formula & symmetry & method & result \\
\hline
Al₄HfNi₂Pt & R3m & r²SCAN & cell volume per atom 14.6 Å³ per atom \\
BeCdP₄SiSn & I4̄ & r²SCAN & enthalpy of formation -0.23 eV atom⁻¹ \\
CrN₄Sc₃ & P2/c & optPBE-vdW & calculated smallest valence-to-conduction band gap at the same k-point 0.609 eV \\
NbV2Si6 & C222 & SOGGA & density of electronic states g(E) within roughly 0.2 eV on either side of the Fermi level 0.505 states/eV per atom \\